## the reaction HCHO* → CH2* + O* on Ir(111) precovered with 1.9 (Cp) per nm², 1.61 nm² cell
RPBE//rev-vdW-DF2 results
remark: an adsorbed state may be short-lived; the layer has a lower arrangement that the search missed
ETS − E(separately adsorbed products): 1.02 eV

## bare TiN(100) surface, one impact of a neutral 5 eV O atom, normal incidence, aimed 0.1 Å from the highest Ti atom, along a line passing 0.10 Å from Ti 0.2 Å below the top and 0.10 Å from N 2.2 Å below the top, slab at 0 K, depths measured down from the host's highest atom, negative above it
r2SCAN molecular dynamics results
remark: the total energy wasn't well conserved; one trajectory, not a mean
lattice kinetic energy of the slab at time 43.3 fs: 0.89 eV
lattice kinetic energy of the slab at time 84.2 fs: 1.60 eV

## cassiterite (stannic oxide), Ru interstitial defect, lowest-energy structure on the migration pathway
HSE06 hybrid DFT results
remark: a rival form or path lies close; the supercell may bias an open shell's anisotropy; not checked against measurements
lowest of the three principal elastic dipole components, charge +2, Fermi level pinned to the VBM (positive = lattice dilation): 7.3 eV
median eigenvalue of Pij for q = +2 and EF = Ev (positive = lattice expansion): 7.4 eV
elastic dipole tensor, max. principal value (q = +2, EF at VBM, > 0 for expansion): 22.0 eV

## Ru(dmbd)(CO)₃* → Ru(CH₃C(CH₂)C(CH₂)CH₂)(CO)₃* + H* on Ru(101̄5) with 5.9 NH nm⁻² preadsorbed, 1.69 nm² cell, dmbd: 2,3-dimethylbutadiene
r2SCAN+rVV10//rev-vdW-DF2 results
remark: the same calculation in rev-vdW-DF2 missed its lab check on clean surfaces' barriers; the barrier may be far too high, as the path may not begin at the reactant's lowest pose; the layer rearranges into a higher form than its reference, and a lower one may exist; the search may have missed a lower arrangement of the layer; further bonds break past the saddle
energy of the activated complex relative to the reactant in the gas phase: -3.24 eV

## amorphous ternary oxide containing indium and zinc in a mole ratio of 1 to 5, Zn atom (bonded to 4 O at 1.94 to 2.02 Å) (the higher in coupling of 2 such), non-defective cell, melt-quench realization 4
r2SCAN with semicore states results
remark: such values missed their lab check; a learned potential made the glass; the sign means little, as η is near 1
electric quadrupole interaction constant C_Q(⁶⁷Zn): 23.2 MHz

## non-crystalline In–Ga–Zn oxide with [In]:[Ga]:[Zn] = 1:4:1, O atom (neighbours Zn at 1.91 Å (which has 4 O), In at 2.11 Å (5 O), In at 2.19 Å (6 O)), no defects, quench #4, broadening = 1 eV, energy calibrated to expt. ZnO peak
LAK with a full core hole on r2SCAN geometries results
remark: not checked against measurements; a learned potential made the glass
σ_peak (O K-edge absorption, 1st of 4 peaks): 1.21 Mb
O K-edge XAS peak cross-section (peak 2 of 4): 0.65 Mb
oxygen K-edge X-ray absorption cross section at peak 3 of 4: 0.58 Mb
σ_abs at the 4th of 4 O K-edge maxima: 0.42 Mb

## aqueous F⁻ etching of the Si-N bond in the SiF₂-NH segment of the cyclic silicon nitride model cluster SiF₂NH(SiH₂NH)₃, with 3 extra explicit water molecules and 1 M etchant, via an associative route
PBE0-D3(BJ)/SMD//B3LYP-D4 results
remark: this method missed its lab check; ωB97M-V's Si-N barriers are far below those from measured etch rates
ΔG‡ at 25 °C (maximum rise in G from the reactants or any prior on- or off-path minimum): 67.0 kJ mol⁻¹
log10 of the Eyring rate constant per bond (s⁻¹) at 25 °C and 1 M etchant: 1.1

## amorphous ternary oxide containing gallium and zinc in a mole ratio of 1 to 1, O atom (neighbours Ga at 1.83 Å (which has 4 O), Zn at 1.92 Å (3 O), Zn at 1.92 Å (4 O); 2.86 Å from the defect) at an O vacancy (charge 0; the missing O was bonded to 1 Ga and 2 Zn; nearest metals Ga at 1.5 Å, Zn at 1.6 Å, Zn at 1.7 Å, Zn at 3.5 Å and Zn at 3.6 Å)
r2SCAN with half a core hole results
remark: such values missed their lab check; a learned potential made the glass
E_onset(with defect) − E_onset(without defect) for the same atom's O K-edge absorption: -0.48 eV
O K-edge XANES centroid shift (same atom, with defect minus without): -0.06 eV

## near-interface Si vacancy in Si₂N₂O/Si(001), Si side of interface 2, 3.5 Å in, site bound to 4 Si
HSE06 hybrid DFT results
remark: one site in one model; a nearby site is lower; a lower state of another sort isn't counted; includes a wider rearrangement of the stack; the carrier is trapped on other atoms nearby; not converged with the cell's size; this method missed its lab check
vertical charge transition level above the Si VBM (charge 0 → -1): 1.37 eV
energy gained by relaxing the defect in charge state -1 from the geometry of charge state 0: 0.53 eV
vertical charge transition level above the Si VBM (charge -1 → 0): 0.50 eV
energy gained by relaxing the defect in charge state 0 from the geometry of charge state -1: 0.34 eV
configuration-coordinate difference ΔQ between the 0 and -1 charge states: 2.4 amu^½ Å

## amorphous TaB₂ with one Ta atom replaced by Bi, site-averaged
r2SCAN meta-GGA results
remark: not checked against measurements; a learned potential made the glass; some hops differ from the host atom's; sites were chosen for an easy hop of the host's atom
energy gained on bringing a Ta vacancy from far away to a neighbouring site: 0.82 eV

## trigonal Nb₂N (diniobium nitride) [P3̄1m, no. 162], F interstitial defect, lowest-energy site, F referenced to gas-phase F₂
PBEsol on rescaled r2SCAN geometries results
remark: not checked against measurements
dissolution energy neglecting zero-point vibrations: -0.40 eV
ΔE_sol (with r2SCAN ZPE correction): -0.34 eV

## F/H-terminated AlN(101̄0) (F on every top Al, H on every top N) in which 4.3 N nm⁻² have each been exchanged for 3 F, 0.93 nm² surface cell
rev-vdW-DF2//r2SCAN+rVV10 results
remark: a rebuilt layer, which a real surface needn't reach
vacuum-level shift ΔE_vac from the unmodified surface, with the slab-interior potential as reference: 0.27 eV

## non-crystalline HfO₂ carrying 6.7 fluorine atoms per nm² of surface, Al atom (bonded to 2 C and Cl, and to O of the surface) of intact adsorbed AlMe2Cl, areal coverage of 0.84 per square nanometer
PBEsol ΔSCF on r2SCAN+rVV10 geometries results
remark: not checked against measurements; one small patch, and a learned potential made the glass; the surface is metastable, as it has a lower form
chemical shift of the aluminum 2p3/2 binding energy relative to aluminum bound to 2 C and Cl in vapour-phase dimethylaluminium chloride: -1.67 eV

## amorphous ternary oxide containing indium and zinc in a mole ratio of 1 to 2, O atom (neighbours Zn at 2.01 Å (which has 4 O), Zn at 2.01 Å (4 O), Zn at 2.04 Å (4 O), In at 2.21 Å (6 O)), no defects, quench #7, broadening = 1 eV, energy calibrated to expt. ZnO peak
r2SCAN with a full core hole results
remark: not checked against measurements; a learned potential made the glass
cross-section at the top of the only O K-edge NEXAFS peak: 1.19 Mb

## tetragonal (P42/nmc) HfO2 with Al on 6.25% of the cation sites and H on 3.12% of the anion sites, stress-free, one quasi-random Hf30Al2O62H2 cell
HSE06 hybrid DFT results
remark: not checked against measurements; the tetragonal cell is distorted, and is tetragonal only on average
smallest of the three pseudocubic lattice parameters: 5.041 Å
median of the three pseudocubic lattice parameters: 5.057 Å
long-axis lattice parameter of the pseudocubic cell: 5.210 Å

## cubic ordered In₀.₇₅Al₀.₂₅As [P4̄3m, no. 215], Pd-on-In substitution, ordered phase of the alloy
DD-RSH-CAM results
remark: spin-orbit coupling matters here, and is left out; less sure for a partly filled d or f shell; a charge may not be stable
E(1+/0) - E_VBM: 0.11 eV
donor ionization energy (1+/0): 1.04 eV

## pristine monoclinic ZrO₂(001), etch step SF4(g) → 2 F (each on 2 Zr) + SF2 (on 1 O), with the surface's Zr-O parted (SF4 breaking its S-F bond), 1.07 nm² surface cell
rev-vdW-DF2//r2SCAN+rVV10 results
remark: not checked against measurements; the surface is metastable, as it has a lower form
energy change from the separated reactants to the product: -4.64 eV

## hydroxylated α-Al₂O₃(0001) (15.3 bridging OH/nm²), band of the symmetric Mo-F stretch of F bonded to Mo (one mode per cell) at the reacting site after the step O-MoF5* + H2O → O-MoF4(OH)* + HF (earlier: MoF6 binds at O-H and loses F as HF), cell area 1.4 nm²
DFT (PBEsol) results
remark: not checked against measurements; the product may have lower forms; less sure, as it couples to atoms that were held; rough, from few k-points
IR band intensity per simulation cell (sum over both field directions parallel to the surface): 130 km/mol

## non-crystalline In–Ga–Zn oxide with [In]:[Ga]:[Zn] = 2:3:1, Ga atom (bonded to 4 O; 2.95 Å from the defect) at an O vacancy (charge +2; the missing O was bonded to 1 In and 2 Ga; nearest metals In at 1.9 Å, Ga at 2.5 Å, Ga at 2.6 Å, Ga at 3.0 Å and Ga at 3.3 Å)
LAK on r2SCAN geometries results
remark: such values missed their lab check; a learned potential made the glass
C_Q (e²qQ/h) of ⁷¹Ga: 15.9 MHz

## fluorinated anatase TiO₂(101), with 10.3 F per nm², reaction Ti(HCOO)4* → Ti vacancy + Ti(HCOO)4(g) at a top Ti atom (originally bonded to 4 O and 2 F), 1.16 nm² surface cell
HSE06-D3(BJ)//r2SCAN+rVV10 results
remark: not checked against measurements
energy required for desorption of the etch product: 3.86 eV

## dissociation of adsorbed AlI into adsorbed Al and I on Al/Rh-terminated RhAl(110) precovered with 7.9 P per nm², surface cell area 1.01 nm²
harmonic transition-state theory on RPBE//rev-vdW-DF2 results
remark: the layer has a lower arrangement that the search missed; the surface itself rearranges; counts from the reactant's rearranged layer; the search may have missed a lower arrangement of the layer
log10 of the probability of reaction per surface impingement from the gas at 300 °C: -3.4

## ZB ZnS(110) at a coverage of 1 H₂S per top-layer Zn (2/3 as H₂S*, 1/3 as SH* + H*), band of the wag of SH2 bonded to Zn (mixed with the rock of SH2 bonded to Zn; the 2nd highest in wavenumber of 3 such; one mode per cell) at the reacting site after the step S-H* + MoO2Cl2 → S-MoO2Cl* + HCl, cell area 1.2 nm²
r2SCAN+rVV10 results
remark: not checked against measurements; the product may have lower forms
out-of-plane IR intensity per cell: 1.7 km/mol

## clean RuAl(110), ordered monolayer of the amine C18H39N (R-NH2 → RNH2*, R = octadecyl), molecules packed at 3.19 per nm², 2 to a cell
rev-vdW-DF2 results
remark: this kind of calculation missed its lab check; r2SCAN+rVV10's magnetism here may be an artefact; such tilts were far too large
average tail tilt angle from the surface normal: 57 degrees

## H/Ge(001)-(2×1), reaction AsH3(g) + H* → AsH2* + H2(g) (exchange with a surface group; the two bonds swap partners) at a surface Ge atom, 2.56 nm² surface cell
r2SCAN+rVV10 results
remark: not checked against measurements
transition-state energy relative to the adsorbed state: 1.83 eV
ΔE‡ measured from the infinitely separated reactants: 1.63 eV
ΔE‡_rev (adsorbed products): 2.16 eV
overall activation energy, largest rise from any state to a later one, with desorption included: 1.83 eV